Computed values

crystal & symmetry & method & result \\
\hline
CaY4Pd15 & P4/mmm & r²SCAN & colour CIELAB (L*) 75; colour CIELAB (a*) -2; colour CIELAB (b*) -8; colour CIELAB (C*) 9 \\
Y6Ag5Ge & Cmmm & r²SCAN & field gradient Vzz (Ge) -0.49 ×10²¹ V/m²; field gradient's asymmetry (Ge) 0.18; quadrupole coupling size (Ge) 2.30 MHz; highest NQR line (Ge) 0.383 MHz \\
AgSiF5 & C2/c & r²SCAN & gap slope with pressure 2.2 meV/GPa; calculated gap slope with log volume -0.08 eV; calculated least direct gap slope with log volume -0.79 eV; hydrostatic bulk modulus 36.2 GPa \\
GdBiO3 & Cm & r²SCAN & largest spin moment within a sphere 6.84 μB; best other order less best altermagnet -0.3 meV per magnetic atom \\
KPbCo2Br8 & R-3 & r2SCAN+U+rVV10 & volume 31.2 Å³ per atom \\
CsLiEu2O4 & Cmcm & r²SCAN & calculated whole band gap of the insulating spin 4.44 eV \\
Sc2IrPd & P4/mmm & r²SCAN & interband ε2 (3 eV) 6.5; interband ε2 (5 eV) 16 \\
Pt3Sn2Ge2 & C2/m & r²SCAN & unscreened plasma energy of free electrons 5.37 eV; least unscreened plasma energy over polarisations 4.53 eV; lowest plasmon 15.86 eV; plasmonic quality −ε1/ε2 at 633 nm 0.40; sunlight absorbed by an opaque piece 34 %; daylight through a 10 nm film 21 % \\